We ran RPBE on r²SCAN+rVV10 geometries on one Cu atom on free-standing pristine monolayer 1T-SnS2 (remark: the same calculation in r2SCAN+rVV10 missed its lab check) and found that its binding energy at the most stable site, relative to the free atom (positive = bound) is 2.22 eV and its transition-state energy for penetration relative to the free atom is -0.06 eV.
When the gas-phase dissociative electron attachment e⁻ + GaMe(O2CH) → Ga(O2CH) + CH3⁻ is calculated with ωB97M-V//ωB97X-D3(BJ) (remark: not checked against measurements), the thermodynamic threshold (T = 0 K) is 0.94 eV.
We ran r2SCAN meta-GGA on a self-supporting film (orientation (110), thickness 0.68 nm) of WSi₂ (I4/mmm, #139) (slab of 3 atomic layers, ordered N adlayer (5.6 atoms/nm²) on the top surface, 300 K, transport along [11̄1̄], projected onto atomic spheres) and found that its proportion of the total ballistic conductance G_bal in the nitrogen adlayer is 4.7 %, its relative contribution of atomic layer 1 from the top (tungsten and silicon) to the ballistic conductance is 33.4 %, its relative contribution of atomic layer 2 from the top (tungsten and silicon) to the ballistic conductance is 22.3 % and its relative contribution of atomic layer 3 from the top (tungsten and silicon) to the ballistic conductance is 39.6 %.
We ran ωB97M-V/SMD//B3LYP-D4 on the aqueous cleavage of the Si-O bond of Si(C3H7)(OH)2-OSiH3 (a cluster model of a low-k film or a silane's monolayer) by acid hydrolysis with H3O⁺ (3 additional explicit water molecules, 1 M etchant, associative mechanism) (remark: this method missed its lab check; in ωB97M-V/SMD it lies below a neighboring minimum, so is no barrier from that side; probably too high, as the hydronium must stay beside the bond) and found that its free energy of TS1 with respect to the isolated reactants at 25 °C (Si–O formation with 2 H transfers) is 88.4 kJ mol⁻¹.
When dimethylaluminum chloride on clean Ta(110) (associative (non-dissociative) adsorption at 0.81 nm⁻²) is calculated with rev-vdW-DF2 (remark: the same calculation in r2SCAN+rVV10 missed its lab check; counts from the monomer, though the vapour can be largely dimers; at best metastable, as a reacted form is lower in r2SCAN+rVV10), the E_slab+ads − E_slab − E_ads,free is -2.00 eV.
We ran LAK on r²SCAN geometries on an O atom (bonded to 3 In at 2.10 to 2.12 Å) in a-InGaZnO (In:Ga:Zn = 10:1:1) (quenched structure 4, no defects) (remark: such values missed their lab check; a learned potential made the glass) and found that its ¹⁷O QCC (C_Q) is 4.45 MHz.
We ran LAK + a wind-force scattering model on the jump of one host Al atom into a neighboring Al vacancy in Al3Nb (I4/mmm) (2.71 Å jump with fractional vector -0.5, 0.5, 0, from the 4d Al site to an equivalent one, D022 structure) (remark: the same calculation in r2SCAN missed its lab check; the scattering model may not suit this case; may be far off, as the crystal has few carriers; its sign is often wrong in transition metals) and found that its K (= Z*w·ρ, j ∥ jump direction, negative along the electron flow) is -143 μΩ·cm.
We ran RPBE//rev-vdW-DF2 on an adlayer of CO on Si-terminated tetragonal MoSi2(112) (1.24 nm² cell) (remark: not checked against measurements; the surface itself rearranges) and found that its average adsorption energy per adsorbate at a coverage of 6.5 nm⁻² (negative if bound) is -0.24 eV, its average adsorption energy per adsorbate at a coverage of 8.1 nm⁻² (negative if bound) is -0.23 eV and its average adsorption energy per adsorbate at a coverage of 9.7 nm⁻² (negative if bound) is -0.16 eV.
We ran HSE06 hybrid DFT on a defect pair of a native N interstitial and a native N interstitial in w-AlN (ground-state configuration in each charge state) (remark: not checked against measurements) and found that its (2+/1+) double donor level above the valence band is 2.10 eV, its rate of change with pressure of ET − EV for the (+2/+1) level is -1 meV/GPa and its pressure coefficient of the (+2/+1) transition level relative to the conduction band, as depth below the CBM is 44 meV/GPa.
We ran HSE06 hybrid DFT on the Cu interstitial in low quartz (SiO₂) (charge 0, spin 1/2, about C2 symmetry, nucleus: O with 2 Si at 1.62 Å, 4.57 Å from the atom with the most spin, mean of 2 alike) (remark: this charge is never the stable one) and found that its ¹⁷O A-tensor eigenvalue of smallest magnitude is -3.68 MHz, its ¹⁷O A-tensor eigenvalue of intermediate magnitude is -3.77 MHz, its largest-magnitude principal value of the ¹⁷O hyperfine tensor is -7.24 MHz and its A_iso^core(¹⁷O) is 0.77 MHz.
We ran PBEsol on r²SCAN+rVV10 geometries on rock-salt-structured MgO with Mg-site Be substitution (4 in 16 f.u.) (one quasi-random cell, (111) film clamped to the lattice of VN, space group P1, pseudocubic axes a ≤ b ≤ c) (remark: this method missed its lab check; for one orientation of the dopants) and found that its optical relative permittivity parallel to a is 3.17, its ε∞ (E ∥ b) is 3.16 and its high-frequency relative permittivity parallel to the c axis is 3.18.
When an In atom (neighbours O at 2.06, 2.07, 2.10 and 2.15 Å; H at 1.87 Å; nearest metal In at 3.32 Å; 1.87 Å from the defect) at an O vacancy holding one H (charge -1; as H on metal; the missing O was bonded to 3 In and 1 Ga; nearest metals Ga at 1.6 Å, In at 1.7 Å, In at 2.3 Å, In at 2.5 Å and Ga at 3.7 Å) in a-InGaZnO (In:Ga:Zn = 3:2:1) is calculated with HSE06 on r²SCAN geometries (remark: such values missed their lab check, which had only other elements; a learned potential made the glass; it may ionize in a larger cell; metals trap two of the electrons, and in HSE06 such forms are almost never as stable as charge +1), the C_Q (e²qQ/h) of ¹¹⁵In is 117 MHz and the η (EFG) is 0.74.
We ran PBE0-D3(BJ)//ωB97X-D3(BJ) on H atom loss from gaseous BH₂(OH) to form BH(OH) (remark: not checked against measurements) and found that its BDE(0 K) is 4.24 eV.
When the gas-phase ion-pair dissociation e⁻ + NbOF₃ → NbF₃⁺ + O⁻ + e⁻ is calculated with B2GP-PLYP-D3(BJ)//ωB97X-D3(BJ) (remark: not checked against measurements), the thermodynamic threshold (T = 0 K) is 14.84 eV.
When C on the B site in h-BN (experimental lattice constants, 0 charge state, S = 1/2, approximate C_3v symmetry) is calculated with r²SCAN on HSE06 geometries, the net spin magnetization summed over all B sites is 0.30 electrons, the net spin magnetization summed over all C sites is 0.57 electrons and the net spin magnetization summed over all N sites is 0.13 electrons.
We ran ωB97X-D3(BJ) on gaseous InBr3⁺ (doublet, cation of: indium tribromide) and found that its Hirshfeld atomic charge of In is 0.73 e, its lowest net atomic charge on Br from Hirshfeld population analysis is 0.01 e, its highest net charge on an individual bromine atom from Hirshfeld population analysis is 0.13 e, its Hirshfeld spin population on the In atom is 0.01, its lowest Hirshfeld spin population among the bromine atoms is 0.00 and its highest Hirshfeld spin population among the bromine atoms is 0.50.